Computed values

DFT-r2SCAN predicts that missing O atom near the interface of amorphous ZrO<sub>2</sub> with amorphous Al<sub>2</sub>O<sub>3</sub> (z = 4.2 Å into a-Al<sub>2</sub>O<sub>3</sub> (z = 0 at interface 2), bonding neighbors: 3 Al) (remark: one site in one model; shallow levels aren't counted; includes a wider rearrangement of the stack; a lower structure may be missing) has a stable charge state at the VBM of amorphous ZrO<sub>2</sub> of 2 e and a thermodynamically stable charge state for E<sub>F</sub> at the a-ZrO<sub>2</sub> CBM of 0.00 e.
RPBE//rev-vdW-DF2 gives N2H4* → NH2NH* + H* on Ir(111) precovered with 7.8 F/nm² (surface cell area 1.03 nm²) (remark: the barrier may be too high, as the path starts above the reactants' lowest state; any barrier to entering the layer is left out) an E<sub>TS</sub> − E(gas-phase reactant) of -0.94 eV.
transition-state theory with Eckart tunneling on ωB97M-V//ωB97X-D3(BJ) gives Rh(CH<sub>2</sub>CHCH<sub>2</sub>)<sub>3</sub> + N<sub>2</sub>H<sub>4</sub> → Rh(CH<sub>2</sub>CHCH<sub>2</sub>)<sub>2</sub>(NH<sub>2</sub>NH) + CH<sub>3</sub>CHCH<sub>2</sub> (gas-phase protonolysis) (remark: this method missed its lab check on rates) a log10 rate constant (cm3 molecule-1 s-1, 100 °C, high-P limit) of -25.0, a log10 rate constant (cm3 molecule-1 s-1, 200 °C, high-P limit) of -23.0, a log10 rate constant (cm3 molecule-1 s-1, 300 °C, high-P limit) of -21.6 and a log10 rate constant (cm3 molecule-1 s-1, 400 °C, high-P limit) of -20.5.
ωB97X-D3(BJ) predicts that gaseous AlHBr⁺ (singlet, cation of: bromohydridoaluminium) has a d(Al–H) of 1.544 Å, a d(Al–Br) of 2.140 Å and a Br–Al–H interatomic angle of 180 °.
r2SCAN+rVV10//rev-vdW-DF2 predicts that the reaction Ti(CH3)* → Ti* + CH3* on Al-terminated γ-TiAl(110) (remark: the same calculation in rev-vdW-DF2 missed its lab check; the energy of spin polarization is rev-vdW-DF2's; may be too high, as its change with spin is borrowed; the slab's lower magnetic state isn't used) has a barrier height from the adsorbed reactant to the transition state of 1.19 eV.
ωB97M-V/SMD//B3LYP-D4 predicts that the second intermediate in the aqueous cleavage of the Si-H bond of SiF3-H by HF (3 further explicit waters, etchant at 1 mol/L, associative path; at this point: adduct) has a WBI of the Si–H bond to the leaving group of 0.79, a q<sub>IAO</sub>(central Si) of 1.75 e, a q<sub>IAO</sub>(leaving H) of -0.29 e and a WBI of the newly formed Si–O bond of 0.31.
ωB97M-V//ωB97X-D3(BJ) predicts that the gas-phase dissociative ionization e⁻ + GaMe(vinyl) → Ga(vinyl) + CH3⁺ + 2 e⁻ (remark: not checked against measurements) has a thermochemical reaction threshold ΔE(0 K) of 11.09 eV.
ωB97X-D3(BJ) gives the entrance-channel complex of the gas-phase GaF<sub>3</sub> + Si<sub>2</sub>H<sub>6</sub> → GaHF<sub>2</sub> + SiH<sub>3</sub>SiH<sub>2</sub>F exchange reaction (spin-zero state) a distance between the Si and F atoms that become bonded in the reaction of 3.13 Å and a MBO of the Si–F bond that forms in the reaction of 0.03.
ωB97M-V//ωB97X-D3(BJ) gives gaseous CH3CHNHCH(CH3)2 (remark: not checked against measurements; the ion is at best metastable) an EA (adiabatic) of -0.39 eV.
CCSD(T)//ωB97X-D3(BJ) predicts that gaseous Mn(CO) (name: carbonylmanganese) (remark: not checked against measurements; spin-contaminated) has an anion VDE of 1.12 eV.
r2SCAN+rVV10 predicts that SiH4 adsorbed on amorphous HfO<sub>2</sub> surface bearing 6.7 OH groups per nm² (1.19 nm² surface unit cell) (remark: not checked against measurements; one patch of a glass that a learned potential made) has a molecular adsorption energy (negative if bound) of -0.40 eV.
transition-state theory on optB88-vdW//r2SCAN+rVV10 predicts that the reaction BuNH2 → C4H10N* + H* (by C-H scission; BuNH2 = butylamine) on clean Mo(110) (10 Pa gas pressure, 1.12 nm² cell) (remark: r2SCAN+rVV10 missed its lab check on sticking probabilities) has an Arrhenius activation energy E<sub>a</sub> with the adsorbed state as initial state, T = 250 °C of 0.55 eV, a base-10 logarithm of the unimolecular rate constant from the adsorbed state in s⁻¹ at 250 °C of 7.1, a log10(k_−1/s⁻¹) for the reverse step at 250 °C of 4.5 and a log10 of the reaction probability at 250 °C of 0.0.
ωB97M-V//r2SCAN+rVV10 gives thiophene adsorbed on a free monolayer of MoS2 (molecular adsorption, coverage 0.72 nm⁻²) (remark: not checked against measurements) an adsorption energy, defined as E(adsorbate/surface) − E(surface) − E(free adsorbate) of -0.56 eV.
RPBE//rev-vdW-DF2 gives CH<sub>3</sub>C(C)CH on Al/Co-terminated CoAl(110) (remark: the same calculation in rev-vdW-DF2 missed its lab check) a ΔE<sub>f</sub> [CH<sub>4</sub>(g)/H<sub>2</sub>(g) reference] of 5.45 eV.
HISS predicts that the Ru<sub>i</sub> defect in α-Al<sub>2</sub>O<sub>3</sub> (net spin moment: 1 μB for charge -1, 0 μB for charge -2) (remark: one charge is never the lowest (negative U)) has a mass-weighted displacement ΔQ between charge states -1 and -2 of 4.24 amu^½ Å and a peak atomic displacement for the -1/-2 charge-state pair of 0.38 Å.
ωB97M-V//ωB97X-D3(BJ) gives the gas-phase dissociation MgMe(OH)⁻ → Mg(OH) + CH3⁻ (remark: not checked against measurements) a dissociation energy D_0 of 2.85 eV.